1. MnP-type GePt(101) surface [Pnma]: r2SCAN work function 5.02 eV
2. GdKO₄Sn [P4̄2₁m]: r2SCAN volume 14.9 Å³/atom
3. Cu2ZnSiTeSe3 [Cm], Ni on Cu's site: r2SCAN, against HSE06's band edges defect's donor level, below the conduction-band bottom 0.92 eV, defect's deepest level, from the nearer band edge 0.41 eV, defect's acceptor level, above the valence-band top 1.31 eV, defect's classical barrier to capture 1.40 eV, peak energy of the acceptor's emission 0.81 eV
4. Be₃S₂₄Zn₂₂ [P1], neutral missing Zn atom (V_Zn): r2SCAN change of the net moment by a vacancy 0.00 μB